crystal & symmetry & functional & remark & computed band gap E_g [eV] \\
\hline
Ba2LaTaO6 & P21/c & HSE & - & 5.1 \\
SrZnOS & Pca21 & r²SCAN & - & 2.6 \\
Cs3BaMg2Br9 & P-3m1 & HSE & - & 4.9 \\
C28H20CoN8O12 & C2 & HSE & - & 2.6 \\
Tl2GeTe3O12 & R-3m & HSE & - & 2.7 \\
NaTlWF6 & P-31c & HSE & - & 2.0 \\
Rb2LiTiCl6 & C2/m & HSE & - & 2.7 \\
FrInO2 & I-42d & r²SCAN & - & 2.2 \\
Rb2PbBe2F8 & R-3m & HSE & - & 7.2 \\
Cs2LiSmBr6 & Fm-3m & HSE & 4f levels left out & 5.2 \\
Ba3Ca13 & P-6m2 & r²SCAN & - & 0.0 \\
C14H12Br2N2Pb & C2/c & r²SCAN+rVV10 & - & 2.4 \\